Simulation summary

- a-InGaZnO4 (6.9 OH/nm²), surface Zn atom (bonded to 4 O; 1.1 Å below the adsorbate-free surface's top heavy atom) beside intact adsorbed TiCl4, θ = 0.86 nm⁻²: HSE06 ΔSCF on r²SCAN+rVV10 geometries (remark: its lab check passed, but had no case like this; one small patch, and a learned potential made the glass; the surface is metastable, as it has a lower form; its calibration, in a metal, may not carry over; a bond of the surface opens) core-level Zn 2p3/2 binding energy (from the vacuum level of the adsorbate-free surface, calibrated to one measured line) 1026.93 eV
- hydroxylated wurtzite ZnO(0001), with 5.6 bridging OH per nm², surface Zn atom (bonded to 4 O; 1.2 Å below the adsorbate-free surface's top heavy atom; one of 3 alike) beside reacted AlMe2Cl (split into C2H6Al (on O) and Cl (on Zn)), coverage 0.92 per nm²: HSE06 ΔSCF on r²SCAN+rVV10 geometries (remark: its lab check passed, but had no case like this; the slab has an unscreened polarization field; the slab's own field lowers the top's lines by roughly 0.2 eV against the substrate's; its calibration, in a metal, may not carry over; other products may be lower) core-level Zn 2p3/2 binding energy (from the vacuum level of the adsorbate-free surface, calibrated to one measured line) 1024.60 eV